crystal; system; functional; remark; O 1s BE shift vs. mean O BE of the defect-free film [eV]
InGaZnO4 in the amorphous phase; "O atom (of a hydroxyl; neighbours Ga at 2.02 Å (which has 6 O), In at 2.23 Å (5 O), In at 2.48 Å (5 O); H at 0.981 Å; 0.98 Å from the defect) at interstitial H (charge +1; as a hydroxyl; nearest metals In at 2.3 Å, Ga at 2.4 Å, In at 2.5 Å, Ga at 2.6 Å and Ga at 2.9 Å)"; LAK ΔSCF on r2SCAN geometries; "a learned potential made the glass; without the cell's charged background, about 0.2 eV higher per unit of positive charge"; 1.44